Simulation summary

| Compound | Method | Remark | Allen-Feldman thermal conductivity at 300 K [W/(m K)] | Thermal diffusivity at 300 K [mm²/s] |
|---|---|---|---|---|
| Ge25Te40Se35 glass (at.%) | r2SCAN+rVV10 | a learned potential made the glass; this method failed its lab check; its conductivities tend to be low | 0.125 | 0.105 |
| Ge11As23Se66 glass (at.%) | r2SCAN+rVV10 | a learned potential made the glass; this method failed its lab check; its conductivities tend to be low | 0.142 | 0.108 |
| TiO2–TeO2 glass (42 mol% TiO2, 58 mol% TeO2) | r2SCAN+rVV10 | a learned potential made the glass; this method failed its lab check; its conductivities tend to be low | 0.657 | 0.297 |
| SiO2–TiO2–TeO2 glass (35 mol% SiO2, 7 mol% TiO2, 58 mol% TeO2) | r2SCAN+rVV10 | a learned potential made the glass; this method failed its lab check; its conductivities tend to be low | 0.558 | 0.284 |
| Si0.79Ca0.21O0.97N0.55 glass | r2SCAN+rVV10 | a learned potential made the glass; this method failed its lab check; its conductivities tend to be low | 0.965 | 0.490 |
| As29Sb20Te51 glass (at.%) | r2SCAN+rVV10 | a learned potential made the glass; this method failed its lab check; its conductivities tend to be low | 0.139 | 0.114 |
| amorphous Ge7Se68S25 | r2SCAN+rVV10 | a learned potential made the glass; this method failed its lab check; its conductivities tend to be low | 0.127 | 0.0992 |
| Sb23Te38Se39 glass (at.%) | r2SCAN+rVV10 | a learned potential made the glass; this method failed its lab check; its conductivities tend to be low | 0.150 | 0.123 |